Relaxed structures from a DFT study of SiHI2 adsorbed on Ru/Si-terminated CsCl-type RuSi(110) precovered with 12.3 O per nm²

They can include metastable forms and reference structures, such as a clean host or a free molecule. Learned potentials proposed many of the starting structures, and made any amorphous part.

A slab (HI2O12Ru32Si33), relaxed in rev-vdW-DF2 with the first 32 atoms held:
80
Lattice="10.1525 0 0 -3.3842 9.5719 0 0 0 22.5" pbc="T T F"
Ru 0.846 1.196 6
Si 3.384 1.196 6
Ru 5.922 1.196 6
Si 8.46 1.196 6
Si 0 3.59 6
Ru 2.538 3.59 6
Si 5.076 3.59 6
Ru 7.614 3.59 6
Ru -0.846 5.982 6
Si 1.692 5.982 6
Ru 4.23 5.982 6
Si 6.768 5.982 6
Si -1.692 8.375 6
Ru 0.846 8.375 6
Si 3.384 8.375 6
Ru 5.922 8.375 6
Si 0 0 8.072
Ru 2.538 0 8.072
Si 5.076 0 8.072
Ru 7.614 0 8.072
Ru -0.846 2.393 8.072
Si 1.692 2.393 8.072
Ru 4.23 2.393 8.072
Si 6.768 2.393 8.072
Si -1.692 4.786 8.072
Ru 0.846 4.786 8.072
Si 3.384 4.786 8.072
Ru 5.922 4.786 8.072
Ru -2.538 7.179 8.072
Si 0 7.179 8.072
Ru 2.538 7.179 8.072
Si 5.076 7.179 8.072
Ru 2.532 3.61 10.037
Ru 7.674 3.58 10.019
Ru 4.233 5.985 10.04
Ru 0.812 1.215 10.06
Si 3.297 1.229 10.069
Ru 5.936 1.176 10.09
Si 8.512 1.209 10.096
Si 5.034 3.628 10.081
Ru -0.919 6.047 10.104
Si 1.74 5.966 10.127
Ru 0.859 8.33 10.098
Si 3.431 8.336 10.063
Ru 5.949 8.354 10.055
Si 0.029 3.571 10.306
Si 6.743 6.032 10.307
Si -1.783 8.369 10.298
Ru 2.589 0.068 12.043
Ru 4.2 2.362 12.036
Si -1.681 4.755 12.019
Ru 4.29 9.504 12.033
Ru 6.007 4.538 12.062
Ru 2.588 7.228 12.11
Si 6.603 2.162 12.245
Ru 0.822 5.132 12.159
Ru 8.997 2.37 12.253
Si -0.05 7.402 12.358
Si 1.689 9.512 12.44
Ru 7.684 6.961 12.583
O 9.324 0.512 13.031
O 4.274 7.795 13.081
O 2.734 1.732 13.237
O 0.558 3.304 13.243
O 4.406 4.011 13.232
O 5.863 1.083 13.47
O 2.329 5.733 13.46
O 0.775 8.505 13.514
Si -3.038 9.329 13.942
Si 5.524 7.057 13.956
Si 1.632 2.487 14.174
Si 3.458 4.843 14.254
Si -2.061 6.022 14.724
O 0.904 1.125 14.823
I 7.891 3.295 14.877
O 4.56 5.952 14.854
O 6.108 8.348 14.9
O 2.53 3.655 15.005
H 7.053 6.033 15.799
I -0.05 6.408 16.123

A slab (HI2O12Ru32Si33), relaxed in rev-vdW-DF2 with the first 32 atoms held:
80
Lattice="10.1525 0 0 -3.3842 9.5719 0 0 0 22.5" pbc="T T F"
Ru 0.846 1.196 6
Si 3.384 1.196 6
Ru 5.922 1.196 6
Si 8.46 1.196 6
Si 0 3.59 6
Ru 2.538 3.59 6
Si 5.076 3.59 6
Ru 7.614 3.59 6
Ru -0.846 5.982 6
Si 1.692 5.982 6
Ru 4.23 5.982 6
Si 6.768 5.982 6
Si -1.692 8.375 6
Ru 0.846 8.375 6
Si 3.384 8.375 6
Ru 5.922 8.375 6
Si 0 0 8.072
Ru 2.538 0 8.072
Si 5.076 0 8.072
Ru 7.614 0 8.072
Ru -0.846 2.393 8.072
Si 1.692 2.393 8.072
Ru 4.23 2.393 8.072
Si 6.768 2.393 8.072
Si -1.692 4.786 8.072
Ru 0.846 4.786 8.072
Si 3.384 4.786 8.072
Ru 5.922 4.786 8.072
Ru -2.538 7.179 8.072
Si 0 7.179 8.072
Ru 2.538 7.179 8.072
Si 5.076 7.179 8.072
Ru 2.538 3.603 10.043
Ru 4.236 5.985 10.033
Ru 0.802 1.203 10.074
Si 3.281 1.23 10.073
Ru 5.949 1.166 10.12
Si 8.498 1.203 10.098
Ru 7.628 3.585 10.053
Si 5.038 3.655 10.07
Ru -0.886 6.019 10.088
Si 1.749 5.966 10.104
Si 3.43 8.342 10.053
Ru 0.833 8.359 10.114
Ru 5.957 8.352 10.066
Si -1.761 8.387 10.222
Si 0.046 3.569 10.28
Si 6.752 6.033 10.259
Ru 4.25 2.348 12.015
Si -1.597 4.702 12.001
Ru 4.307 9.494 12.046
Ru 2.525 0.01 12.12
Ru 6.005 4.667 12.138
Ru 0.879 5.105 12.139
Ru 2.601 7.199 12.078
Ru 9.027 2.343 12.246
Si 6.66 2.238 12.261
Si 0.112 7.426 12.36
Si 5.203 0.008 12.456
Ru -2.235 6.909 12.489
O 4.326 7.717 13.016
O 9.262 0.516 13.133
O 4.333 4.025 13.127
O 2.804 1.698 13.207
O 0.63 3.262 13.198
O 5.945 1.178 13.504
O 2.296 5.737 13.531
O 0.875 8.591 13.502
Si 5.52 6.723 13.64
Si -2.84 9.431 13.636
Si 1.687 2.455 14.144
Si 3.44 4.813 14.244
O 6.609 7.959 14.231
Si -1.805 5.853 14.657
O 0.96 1.086 14.771
O 4.593 5.882 14.822
I 8.121 3.243 14.993
O 2.579 3.591 15.003
H 7.19 6.027 15.583
I 0.065 6.463 16.169

A slab (O12Ru32Si32), relaxed in rev-vdW-DF2 with the first 32 atoms held:
76
Lattice="10.1525 0 0 -3.3842 9.5719 0 0 0 22.5" pbc="T T F"
Ru 0.846 1.196 6
Si 3.384 1.196 6
Ru 5.922 1.196 6
Si 8.46 1.196 6
Si 0 3.59 6
Ru 2.538 3.59 6
Si 5.076 3.59 6
Ru 7.614 3.59 6
Ru -0.846 5.982 6
Si 1.692 5.982 6
Ru 4.23 5.982 6
Si 6.768 5.982 6
Si -1.692 8.375 6
Ru 0.846 8.375 6
Si 3.384 8.375 6
Ru 5.922 8.375 6
Si 0 0 8.072
Ru 2.538 0 8.072
Si 5.076 0 8.072
Ru 7.614 0 8.072
Ru -0.846 2.393 8.072
Si 1.692 2.393 8.072
Ru 4.23 2.393 8.072
Si 6.768 2.393 8.072
Si -1.692 4.786 8.072
Ru 0.846 4.786 8.072
Si 3.384 4.786 8.072
Ru 5.922 4.786 8.072
Ru -2.538 7.179 8.072
Si 0 7.179 8.072
Ru 2.538 7.179 8.072
Si 5.076 7.179 8.072
Ru 0.826 1.204 10.044
Ru 7.611 3.606 10.037
Ru -0.851 5.981 10.031
Ru 4.232 5.978 10.046
Ru 5.928 8.367 10.031
Si 3.3 1.232 10.053
Ru 5.96 1.169 10.123
Si 8.501 1.195 10.092
Ru 2.53 3.61 10.053
Si 5.054 3.651 10.098
Si 3.428 8.337 10.065
Ru 0.854 8.357 10.117
Si 1.712 5.949 10.152
Si 6.749 6.03 10.232
Si -1.763 8.373 10.215
Si 0.031 3.596 10.305
Ru 4.258 2.352 12.011
Ru 2.509 0.057 12.079
Si -1.664 4.751 12.069
Ru 2.588 7.211 12.114
Ru 4.301 9.48 12.063
Ru 9.034 2.334 12.17
Ru 6.046 4.665 12.17
Ru 0.76 5.14 12.22
Ru -2.346 7.08 12.186
Si 6.689 2.222 12.361
Si 0.047 7.444 12.4
Si 5.156 0.011 12.493
O 2.597 1.865 13.004
O 4.332 7.715 13.041
O 9.252 0.516 13.156
O 4.44 3.942 13.223
O 0.375 3.336 13.446
O 2.355 5.684 13.465
O 0.837 8.575 13.544
O 5.914 1.165 13.55
Si 5.54 6.684 13.617
Si -2.843 9.398 13.614
Si 1.589 2.486 14.144
Si 3.474 4.777 14.241
O 6.712 7.848 14.168
O 0.995 1.04 14.751
O 4.602 5.872 14.818
O 2.559 3.583 14.983
